With MACE-MPA-0 (machine-learned potential), we obtain for Ca2LaTaO6 (space group R-3) (at 10 GPa) a mean atomic volume of 13.8 Å^3/atom.
With vdW-DF3-opt2, we obtain for Ge3S4Te2 (space group P3m1) (at the lattice parameters of Sn3S4Te2) a density of electronic states g(E) within roughly 0.2 eV on either side of the Fermi level of 0.511 states/eV per atom.